Simulation summary

CaSiGeO<sub>5</sub> [C2/c] was studied in PBEsol, where its polycrystalline transverse sound velocity equals 3.784 km s⁻¹ and its θ<sub>D</sub> from elastic constants equals 569.6 K.

GeSi<sub>4</sub>C<sub>5</sub> [I-4] was studied in r2SCAN, where its polycrystalline transverse sound velocity equals 7.139 km s⁻¹ and its θ<sub>D</sub> from elastic constants equals 1063 K.